Computed values

Vanadium replacing Zr in monoclinic zirconia (N↑ − N↓ equivalent to 1 μB at q = +2 and 0 μB at q = +1) was studied in DFT (r2SCAN) (remark: the same atoms are lower as another defect; one charge would lose its carrier to a band; the host also self-traps holes; such energies were too low in their lab check), where its vertical photoionization energy for hole emission from charge state +2 equals 0.85 eV.
Ba_Hf–H_i in m-hafnium oxide (N↑ − N↓ equivalent to 0 μB at q = +1 and 1 μB at q = 0) was studied in DD-r²SCAN (remark: one charge is never the lowest (negative U); the host also self-traps holes; such values missed their lab check), where its vertical photoionization energy for hole emission from charge state +1 equals 5.94 eV.
Within DD-r²SCAN, Au_Si–Li_i in c-silicon (N↑ − N↓ equivalent to 1 μB at q = -1 and 0 μB at q = -2) (remark: such values missed their lab check) is found to have an E_opt (vertical), electron photoionization to the conduction band from charge -2 of 0.13 eV and a vertical optical emission energy, defect to valence band, charge -2 before capture of 1.02 eV.
Within DFT (r2SCAN), O_C–H_i in 4H-silicon carbide (quasi-cubic (k) C site, total magnetic moment 0 μB for q = +1 and 1 μB for q = 0, metastable configuration for q = +1) (remark: such energies were too low in their lab check) is found to have an E_opt (vertical), electron photoionization to the conduction band from charge 0 of 0.56 eV and a vertical optical emission energy, defect to valence band, charge 0 before capture of 2.05 eV.
V_Ga–H_i in monoclinic gallium oxide (Ga sublattice position coordinated by 4 O atoms, mean separation 1.84 Å, total spin magnetization 2 μB (charge state 0), 1 μB (charge state -1), metastable state of the 0 defect) was studied in DFT (r2SCAN) (remark: one charge is never the lowest (negative U); the spin is unsure; the host also self-traps holes; such energies were too low in their lab check), where its vertical photoionization energy for hole emission from charge state 0 equals 1.40 eV.
Bi on Y's site in cubic Y2O3 (space group Ia-3) (on the Y site with 6 O neighbours at a mean 2.28 Å, net spin 1 μB at charge -1 and 0 μB at charge -2, in a metastable form at charge -2) was studied in hybrid DFT (HSE06) (remark: one charge is never the lowest (negative U); such energies were too low in their lab check), where its E_opt (vertical), electron photoionization to the conduction band from charge -2 equals 2.32 eV.
Within HISS, Be on Ga's site next to F on N's site in wurtzite GaN (space group P63mc) (net spin 1 μB at charge 0 and 0 μB at charge -1) (remark: one charge is never the lowest (negative U); such values missed their lab check) is found to have an E_opt (vertical), electron photoionization to the conduction band from charge -1 of 2.18 eV and a vertical optical emission energy, defect to valence band, charge -1 before capture of 1.87 eV.
As on Si's site next to C on O's site in α-quartz SiO2 (space group P3221) (net spin 0 μB at charge -1 and 1 μB at charge -2, in a metastable form at charge -1) was studied in DFT (r2SCAN) (remark: it has rearranged away from the named sites; one charge is never the lowest (negative U); the pair isn't bound at some charges; such energies were too low in their lab check), where its E_opt (vertical), electron photoionization to the conduction band from charge -2 equals 2.72 eV and its vertical optical emission energy, defect to valence band, charge -2 before capture equals 3.89 eV.
A Pt_Zn center in wurtzite zinc oxide (N↑ − N↓ equivalent to 1 μB at q = +1 and 0 μB at q = 0) was studied in DD-r²SCAN (remark: the spin is unsure; such values missed their lab check), where its E_opt (vertical), electron photoionization to the conduction band from charge 0 equals 2.21 eV, its vertical optical emission energy, defect to valence band, charge 0 before capture equals 1.14 eV and its vertical photoionization energy for hole emission from charge state +1 equals 3.35 eV.
Within DFT (r2SCAN), S on O's site in HfZrO4 (space group Pc) (on the O site with 1 Hf + 2 Zr neighbours at a mean 2.11 Å, net spin 0 μB at charge 0 and 1 μB at charge -1, in a metastable form at charge 0) (remark: such energies were too low in their lab check) is found to have an E_opt (vertical), electron photoionization to the conduction band from charge -1 of 0.60 eV.
Within hybrid DFT (HSE06), Fe on Ti's site in anatase TiO2 (space group I41/amd) (net spin 3 μB at charge +1 and 4 μB at charge 0) (remark: the same atoms are lower as another defect; the host also self-traps holes; such energies were too low in their lab check) is found to have a vertical photoionization energy for hole emission from charge state +1 of 2.01 eV.
Sn_In–v_In in bixbyite indium oxide (6-fold O-coordinated In site (mean distance 2.18 Å) and 6-fold O-coordinated In site (mean distance 2.19 Å), total magnetic moment 1 μB for q = -1 and 0 μB for q = -2, metastable configuration for q = -2) was studied in DFT (r2SCAN) (remark: one charge is never the lowest (negative U); such energies were too low in their lab check), where its E_opt (vertical), electron photoionization to the conduction band from charge -2 equals 1.13 eV.
O_i–O_i in beta-silicon nitride (space group P63/m, no. 176) (total magnetic moment 0 μB for q = -2 and 1 μB for q = -3, metastable configuration at q = -2) was studied in DFT (r2SCAN) (remark: a lower electronic state was found; one charge is never the lowest (negative U); the pair isn't bound at some charges; such energies were too low in their lab check), where its E_opt (vertical), electron photoionization to the conduction band from charge -3 equals 4.20 eV and its vertical optical emission energy, defect to valence band, charge -3 before capture equals 0.79 eV.
Within hybrid DFT (HSE06), Sb on Hf's site in HfSiO4 (space group I41/amd) (net spin 1 μB at charge -2 and 0 μB at charge -3) (remark: one charge is never the lowest (negative U); a lower electronic state was found; such energies were too low in their lab check) is found to have an E_opt (vertical), electron photoionization to the conduction band from charge -3 of 3.41 eV and a vertical optical emission energy, defect to valence band, charge -3 before capture of 3.83 eV.
Within DD-r²SCAN, an As_Al center in corundum (alumina) (N↑ − N↓ equivalent to 0 μB at q = -2 and 1 μB at q = -3) (remark: one charge is never the lowest (negative U); such values missed their lab check) is found to have an E_opt (vertical), electron photoionization to the conduction band from charge -3 of 3.65 eV and a vertical optical emission energy, defect to valence band, charge -3 before capture of 6.49 eV.
Within DFT (r2SCAN), a vacancy of Ge next to interstitial H in zinc-blende SiGe (space group F-43m) (an ordered alloy, net spin 0 μB at charge -1 and 1 μB at charge -2) (remark: the same atoms are lower as another defect; the spin is unsure; such energies were too low in their lab check) is found to have an E_opt (vertical), electron photoionization to the conduction band from charge -2 of 0.16 eV and a vertical optical emission energy, defect to valence band, charge -2 before capture of 0.62 eV.
An Y_Ca center in calcium fluoride (space group Fm-3m, no. 225) (total magnetic moment 1 μB for q = 0 and 0 μB for q = -1, metastable configuration at q = -1) was studied in DFT (r2SCAN) (remark: one charge is never the lowest (negative U); one charge would lose its carrier to a band; such energies were too low in their lab check), where its E_opt (vertical), electron photoionization to the conduction band from charge -1 equals 1.00 eV and its vertical optical emission energy, defect to valence band, charge -1 before capture equals 7.03 eV.
An Ir_Sn center in rutile tin dioxide (N↑ − N↓ equivalent to 2 μB at q = +1 and 1 μB at q = 0) was studied in DFT (r2SCAN) (remark: such energies were too low in their lab check), where its E_opt (vertical), electron photoionization to the conduction band from charge 0 equals 1.26 eV, its vertical optical emission energy, defect to valence band, charge 0 before capture equals 0.52 eV and its vertical photoionization energy for hole emission from charge state +1 equals 1.74 eV.
Within DD-r²SCAN, F on O's site in wurtzite BeO (space group P63mc) (net spin 1 μB at charge -2 and 0 μB at charge -3, in a metastable form at charge -2) (remark: it has rearranged away from the named sites; one charge is never the lowest (negative U); such values missed their lab check) is found to have an E_opt (vertical), electron photoionization to the conduction band from charge -3 of 4.53 eV and a vertical optical emission energy, defect to valence band, charge -3 before capture of 7.19 eV.
A F_Te center in zinc blende cadmium telluride (space group F-43m, no. 216) (N↑ − N↓ equivalent to 1 μB at q = 0 and 0 μB at q = -1) was studied in hybrid DFT (HSE06) (remark: one charge is never the lowest (negative U); it has rearranged away from the named sites; such energies were too low in their lab check), where its E_opt (vertical), electron photoionization to the conduction band from charge -1 equals 1.07 eV and its vertical optical emission energy, defect to valence band, charge -1 before capture equals 0.43 eV.
Zn_Ga–v_Ga in IGZO (space group P2/m, no. 10) (ordered cation arrangement, net magnetization 1 μB (q = -1), 0 μB (q = -2)) was studied in HISS (remark: one charge is never the lowest (negative U); the spin is unsure; the pair isn't bound at some charges; such values missed their lab check), where its E_opt (vertical), electron photoionization to the conduction band from charge -2 equals 2.90 eV and its vertical optical emission energy, defect to valence band, charge -2 before capture equals 1.15 eV.
Within DFT (r2SCAN), a Sb_La center in hexagonal lanthanum oxide (space group P-3m1, no. 164) (N↑ − N↓ equivalent to 0 μB at q = 0 and 1 μB at q = -1) (remark: one charge is never the lowest (negative U); such energies were too low in their lab check) is found to have an E_opt (vertical), electron photoionization to the conduction band from charge -1 of 2.27 eV.
Within DD-r²SCAN, a vacancy of S in zinc-blende ZnS (space group F-43m) (net spin 1 μB at charge -1 and 0 μB at charge -2) (remark: such values missed their lab check) is found to have an E_opt (vertical), electron photoionization to the conduction band from charge -2 of 1.15 eV and a vertical optical emission energy, defect to valence band, charge -2 before capture of 2.79 eV.
A v_Si center in zircon (ZrSiO4) (total magnetic moment 0 μB for q = -2 and 1 μB for q = -3, metastable configuration at q = -3) was studied in HISS (remark: one charge is never the lowest (negative U); such values missed their lab check), where its E_opt (vertical), electron photoionization to the conduction band from charge -3 equals 1.99 eV and its vertical optical emission energy, defect to valence band, charge -3 before capture equals 5.42 eV.